Formula; Case; Method; Remark; N↑ − N↓ in the atom's Voronoi cell [electrons]
silicon-I; Si interstitial, charge -1, spin 1/2, about C2v symmetry, nucleus: Si with 4 Si at 2.35 to 2.36 Å, 6.72 Å from the atom with the most spin, mean of 4 alike; DD-PBE0 on HSE06 geometries; "probably depends on the cell's size; sensitive to the k-mesh"; 0.006
4H-silicon carbide; substitutional P impurity at the C site paired with a C monovacancy, 4H polytype, charge +2, spin 1/2, on the quasi-cubic site of C and the quasi-cubic site of C, about C1 symmetry, nucleus: P with 4 Si at 2.16 to 2.21 Å, part of the defect, 3.56 Å from the atom with the most spin; DD-PBE0 on HSE06 geometries; -; 0.006